First-principles data

According to r2SCAN meta-GGA, the (01-12) surface of MnHfO3 (R-3) (remark: on (01−12), next to Hf and O) has a dissociative chemisorption energy of H2 with fragments on neighbouring sites at the r²SCAN level of -0.27 eV.
At the r2SCAN meta-GGA level, the Cu14Ni15TiH16 (001) surface (P1) (remark: on the TiNi4H5 side of (001), next to Ni and Ti) shows a dissociative chemisorption energy of H2 with fragments on neighbouring sites at the r²SCAN level of -0.02 eV.
At the r2SCAN meta-GGA level, the Heusler Ga2IrLi (111) surface (remark: on (111), nearest to Ga and Ir) shows a dissociative chemisorption energy of H2 with fragments on neighbouring sites at the r²SCAN level of -0.26 eV.
According to r2SCAN meta-GGA, the (110) surface of LiMgRhSn (F-43m) (remark: on (110), next to Rh) has a dissociative chemisorption energy of H2 with fragments on neighbouring sites at the r²SCAN level of -0.77 eV.
According to r2SCAN meta-GGA, the Ga4CuCo3 (001) surface (P4/mmm) (remark: on (001), next to Cu and Ga) has a dissociative chemisorption energy of H2 with fragments on neighbouring sites at the r²SCAN level of -0.69 eV.
According to r2SCAN meta-GGA, the (210) surface of RbAcSiO4 (Pnma) (remark: on (210), next to Ac, O and Rb) has a dissociative chemisorption energy of H2 with fragments on neighbouring sites at the r²SCAN level of 0.14 eV.
At the r2SCAN meta-GGA level, the Fe2MnGe3 (001) surface (Cmmm) (remark: on the MnFe2Ge side of (001), next to Fe and Mn) shows a dissociative chemisorption energy of H2 with fragments on neighbouring sites at the r²SCAN level of -1.57 eV.
According to r2SCAN meta-GGA, the (010) surface of Rh3SbTe2 (Cmcm) (remark: on the second side of (010), next to Rh) has a dissociative chemisorption energy of H2 with fragments on neighbouring sites at the r²SCAN level of -0.12 eV.